trigonal ordered InSe0.75S0.25 (#156)
functional: PBE+D3(BJ)
remark: doubtful
density: 5.292 g/cm³

trigonal In5AlSb6 (#156)
functional: GGA-PBEsol
density: 5.468 g/cm³
mean NN distance: 2.780 Å
unit-cell edge length a: 4.569 Å
cell length c: 22.37 Å
mean bond length between the In site and its 4 nearest neighbours: 2.812 Å